1. 4-atom Au cluster on the bare GaN(10-10) surface, most stable cluster geometry obtained, surface reaction not included: HSE06+D3(BJ)//r2SCAN+rVV10 (remark: the same calculation in r2SCAN+rVV10 missed its lab check; a larger cell may hold a lower, longer shape) binding energy per atom against isolated adatoms (positive if bound) 0.76 eV, binding energy per atom against free atoms (positive if bound) 2.76 eV, energy to split into adsorbed clusters of 2 and 2 atoms 0.51 eV
2. amorphous InGaZnO4 (cooled at 270 K/ps), O atom (bonded to 1 In, 1 Ga and 1 Zn; to 1 In, 1 Ga and 2 Zn without the defect; 2.84 Å from the defect) at an O vacancy (charge +2; the missing O was bonded to 1 Ga and 2 Zn; nearest metals Ga at 2.0 Å, Ga at 3.0 Å, Zn at 3.0 Å, Zn at 3.0 Å and Ga at 3.1 Å): HSE06 on r2SCAN geometries (remark: such values missed their lab check; a learned potential made the glass; includes a lasting rearrangement of the glass) quadrupole coupling C_Q of ¹⁷O 4.89 MHz
3. a-Al2O3 (7.2 OH/nm²), reaction O-[C3H9Si]* + WCl5 → O-WCl4* + [C3H9Si]Cl at a full inhibitor layer of (dimethylamino)trimethylsilane (bound by SiMe3(NMe2) + H* → SiC3H9* + C2H7N; 2.7 per nm²), 1.11 nm² periodic slab, gas held at 10 Pa: transition-state theory on rev-vdW-DF2//r2SCAN+rVV10 (remark: not checked against measurements; one patch of a glass that a learned potential made; the slab has a lower form; with estimated vibrations) log10 of the net rate per site in s⁻¹, ignoring competing reactions (250 °C) -9.7, log10 of the net rate per site in s⁻¹, ignoring competing reactions (400 °C) -7.9, log10 of the net rate per site in s⁻¹, ignoring competing reactions (550 °C) -6.8
4. amorphous In-Ga-Zn-O (In:Ga:Zn = 1:4:1), O atom (neighbours Ga at 1.87 Å (which has 4 O), Ga at 1.90 Å (3 O), In at 2.17 Å (6 O); 3.35 Å from the defect) at an O vacancy holding one H (charge 0; as H on metal; the missing O was bonded to 2 Ga and 1 Zn; nearest metals Ga at 1.7 Å, Ga at 2.0 Å, Zn at 2.2 Å, Ga at 3.3 Å and Ga at 3.3 Å): LAK on r2SCAN geometries (remark: a learned potential made the glass; it may ionize in a larger cell; this form is never the stable one in HSE06) net s spin on the atom (in its PAW sphere) 0.011 electrons, net p spin on the atom (in its PAW sphere) 0.067 electrons